DFT results

Cl on O's site in amorphous InGaZnO4 of low density (5.53 g/cm³), mean over sites; DFT (r2SCAN) (remark: a learned potential made the glass; not checked against measurements; some of its traps are shallow in r2SCAN, and may ionise in a larger cell); transition level below conduction band (+1/-1): -0.56 eV